1. amorphous Ga-Zn oxide (Ga:Zn = 2:1), O atom (bonded to 2 Ga and 2 Zn at 1.93 to 2.01 Å), defect-free, quenched sample 4: r²SCAN (remark: such values missed their lab check; a learned potential made the glass) ¹⁷O quadrupolar coupling constant C_Q 2.66 MHz, electric field gradient asymmetry parameter 0.47
2. SiH₂I₂* on Mo₃Si(110) (Si-terminated) with 8.9 Cl per nm² pre-adsorbed, surface cell area 1.35 nm²: optB88-vdW//rev-vdW-DF2 (remark: the same calculation in rev-vdW-DF2 missed its lab check on clean surfaces; it may split as it lands; an adsorbed state may be short-lived; it binds differently on the clean surface) adsorption energy difference from the bare surface (positive if weaker) 1.20 eV
3. HfO₂, tetragonal, S.G. P42/nmc, cation sites 6.25% Sc and 6.25% V, zero stress, one Hf₂₈Sc₂V₂O₆₄ special quasirandom structure (SQS): r2SCAN+rVV10 (remark: this method missed its lab check; the tetragonal cell is distorted, and is tetragonal only on average; the cell is held, and may deform if free) ⟨ε^S⟩, static relative permittivity 50.0, lowest eigenvalue of the clamped static dielectric tensor 21.3, intermediate principal static dielectric constant at constant strain 42.0, highest principal static k value at fixed strain 86.6
4. Ce-doped anatase TiO₂ (I41/amd) with 6.25% of the Ti sites substituted (1.8×10²¹ cm⁻³), regularly spaced neutral dopants, constrained to the pristine r2SCAN cell, no SO coupling: LAK on r2SCAN geometries (remark: not checked against measurements) electron–dopant scattering potential (rms matrix element × cell volume) for states 0.66 Å⁻¹ apart and 0.12 eV from the band edge 62 eV Å³